Computed values

We ran r2SCAN meta-GGA on As-doped CoSi2/Si(001) interface, 7-fold model (As on Si site) (0.84 × 10¹⁴ atoms per square centimeter) (remark: the contact is strongly strained; the reference site may not be converged; an idealized interface; this method failed its lab check) and found that its energy change on moving the impurity from bulk silicon to the interface is -0.54 eV and its interface segregation energy with respect to a bulk-like site in CoSi2 is -0.75 eV.
When Pmmn Cu3Al(021) on Pnma BaCu2S2(100) is calculated with r2SCAN+rVV10 (remark: this method failed a lab check: work of separation), the ideal work of separation (W_sep) is 1.89 J/m².
We ran r2SCAN+rVV10 on Zr9S2(001) (I4_1/amd)/SnO2(100) (P4_2/mnm) (remark: this method failed a lab check: work of separation) and found that its ideal work of separation (W_sep) is 4.73 J/m².
When BeTe(110) (F-43m)/ZnS(110) (F-43m) is calculated with r2SCAN+rVV10, the barrier height for holes going from BeTe to ZnS is 1.56 eV.
When Ba(110) on top of Ti5Si3(10−10) is calculated with r2SCAN+rVV10, the separation work is 1.83 J/m², the W_ad (capped at 2γ_metal) is 0.80 J/m², the contact angle θ is 0 degrees and the metal–substrate distance is 2.31 Å.
When RuAl(110) on top of MgF2(101) is calculated with r2SCAN+rVV10 with HSE06 band edges, the barrier height Φ_Bn is 3.06 eV.
We ran r2SCAN+rVV10 on Re(0001) on top of NiGe(111) and found that its separation work is 3.98 J/m², its W_ad (capped at 2γ_metal) is 3.98 J/m², its contact angle θ is 76 degrees and its metal–substrate distance is 1.98 Å.
We ran r2SCAN+rVV10 on InN(10-10) (P6_3mc)/C(110) (Fd-3m) and found that its shortest nearest-neighbor distance across the interface is 1.48 Å.
We ran r2SCAN+rVV10 with HSE06 band edges on InP(110) (F-43m)/MgV2O6(001) (C2/m) and found that its barrier height for holes going from InP to MgV2O6 is 2.24 eV and its barrier height for electrons going from MgV2O6 to InP is -0.36 eV.
We ran r2SCAN+rVV10 on Ta2C(01-11) (P-3m1)/GaAs(110) (F-43m) and found that its shortest nearest-neighbor distance across the interface is 2.26 Å and its dipole potential step across the interface is 0.37 eV.
When RuSc in contact with a-HfSiO4 is calculated with r2SCAN meta-GGA (remark: a learned potential made the glass), the Φ_m,vac (separated metal slab) is 2.906 eV and the work of separation with slabs frozen at the interface geometry is 2.598 J/m².
When an a-Hf0.9B0.1O1.95 gate dielectric on Si is calculated with r2SCAN with hybrid band edges (remark: a learned potential made the glass; this method failed its lab check), the conduction band offset (Hf0.9B0.1O1.95 relative to Si) is 1.274 eV and the valence band offset (hole barrier) is 3.879 eV.
We ran r2SCAN+rVV10 with HSE06 band edges on P21/m PbTi3O7(001) on F-43m BAs(111)B and found that its barrier height for holes going from PbTi3O7 to BAs is -2.88 eV and its barrier height for electrons going from BAs to PbTi3O7 is -1.35 eV.
When ZnTe(110) (F-43m)/SiC(110) (F-43m) is calculated with r2SCAN+rVV10, the ideal work of separation (W_sep) is 1.29 J/m², the shortest nearest-neighbor distance across the interface is 2.04 Å and the dipole potential step across the interface is -0.37 eV.
When P213 PtAl(100) on P63/mmc La(0001) is calculated with r2SCAN+rVV10, the ideal work of separation (W_sep) is 2.66 J/m², the shortest nearest-neighbor distance across the interface is 2.85 Å and the work function of PtAl minus that of La is 1.16 eV.
When Al2O3(100) (C2/m)/InSe(0001) (R3m) is calculated with r2SCAN+rVV10, the ideal work of separation (W_sep) is 0.26 J/m², the shortest nearest-neighbor distance across the interface is 3.18 Å and the dipole potential step across the interface is 0.05 eV.